B2NP (P3m1)
functional: GFN1-xTB (tight binding)
remark: without LO-TO splitting
maximum zone-center phonon frequency (no LO-TO splitting): 881 cm-1

CaRuO2S (P4/mmm), on the lattice of SrRuO2S
functional: DFT (r2SCAN)
remark: doubtful
largest atomic spin magnetic moment: 0.678 μ_B

monoclinic PtPdAu₂ (P2/m), +0.75% uniaxial strain parallel to [100]
functional: PET-MAD-S 1.6 (machine-learned potential)
strain energy: 0.271 meV atom⁻¹
stress along the uniaxial loading direction (positive for tension): 0.715 GPa

hexagonal HfSiC₂ (P6₃mc), +1.6% biaxial strain parallel to (0001), zero out-of-plane strain
functional: hybrid DFT (HSE06)
theoretical energy gap: 1.98 eV

Y2ScInN4 (I-4m2)
functional: PBE+D2
volume: 13.4 Å^3/atom

hexagonal LuMn₃NiB (P6/mmm)
functional: DFT-PBE
largest atomic spin magnetic moment: 2.030 μ_B

orthorhombic BaTiO₃ (C222₁), +1.5% uniaxial strain parallel to [001]
functional: rigid-ion Morse (force field)
remark: doubtful
strain energy: 2.593 meV atom⁻¹
stress along the uniaxial loading direction (positive for tension): 4.149 GPa

trigonal TiS₂ (P3̄m1)
functional: PBE+D3(BJ)
remark: without LO-TO splitting
maximum zone-center phonon frequency (no LO-TO splitting): 381 cm-1

trigonal Al₅InN₆ (P31m)
functional: DFT (r2SCAN)
volume: 11.1 Å^3/atom

FeCl₃, two-dimensional structure
functional: DFT (r2SCAN)
remark: not the ground state
E_vac − E_CBM: 6.51 eV

ZnGeO3 (C2/c), +2.4% uniaxial strain along [001]
functional: DFT-PBE
cell parameter a: 10.34 Å
b-axis lattice constant: 9.561 Å
cell length c: 5.622 Å
crystallographic density D_x: 4.818 g cm⁻³
average nearest-neighbor distance ⟨d_NN⟩: 1.824 Å
minimum distance from O to its nearest neighbors: 1.776 Å

tetragonal In₄GaSbAs₄ (I4mm)
functional: SevenNet-l3i5 (machine-learned potential)
formation energy: -0.03 eV/atom